Computed values

Cu2Ni15Sr2 (R-3m)
functional: r2SCAN
net moment: 0.44 μB/atom

SrCrRhP2 (I-4m2)
functional: r2SCAN
net moment: 0.00 μB/atom

GdSb2YZr2 (I4mm)
functional: r2SCAN+rVV10
net moment: 0.00 μB/atom

Mn5Fe5Ga2 (C2/m)
functional: r2SCAN
net moment: 1.86 μB/atom

AcO2PU (Cmcm)
functional: r2SCAN
net moment: 0.00 μB/atom

Cl6Cu2In (C2/c)
functional: r2SCAN+U+rVV10
net moment: 0.11 μB/atom

Ca6GaGe2 (Immm)
functional: r2SCAN
net moment: 0.17 μB/atom

Ga2La3Rh4Si2 (Immm)
functional: r2SCAN
net moment: 0.03 μB/atom

FeLiO6Si2 pyroxene (C2/c)
functional: r2SCAN+U
net moment: 0.00 μB/atom

Cd2MgNpO6 (P2_1/c)
functional: r2SCAN
net moment: 0.10 μB/atom

MnO8S2Tl (P-1)
functional: r2SCAN+U
net moment: 0.00 μB/atom

EuF6Ga (Fm-3m)
functional: r2SCAN
net moment: 0.75 μB/atom

Mg5MnRh6 (Cmmm)
functional: r2SCAN
net moment: 0.00 μB/atom

Ni9SbV2 (P4/mmm)
functional: r2SCAN
net moment: 0.00 μB/atom

Ca2CoTaO6 (P21/m)
functional: r2SCAN+U
net moment: 0.00 μB/atom

Hg-1223 (Ba2Ca2Cu3HgO8)
functional: r2SCAN
net moment: 0.00 μB/atom